First-principles data

Cu₂ZnGeSe₂STe [No. 1] by PBEsol+D3(BJ) (remark: doubtful: it includes the strain energy of another functional's geometry) -> energy relative to the composition-weighted average of Cu₂ZnGeS₃Te and Cu₂ZnGeSe₃Te in their Cm forms 3.210 meV per atom